First-principles data

| Crystal | Case | Theory | Remark | (0/-1) charge transition level above the VBM of amorphous HfO2 [eV] |
|---|---|---|---|---|
| H interstitial near the amorphous HfO2/amorphous Al2O3 interface | on the a-Al2O3 side, 1.4 Å from interface 2, bonds: 1 O at charge +1, 2 Hf at charge -1 | HISS | one site in one model; a metastable level in HSE06; the H stays a proton, with its electrons on the stack's own atoms; not converged with the cell's size; its depth differs with its charge; the same calculation in HSE06 missed its lab check | 2.42 |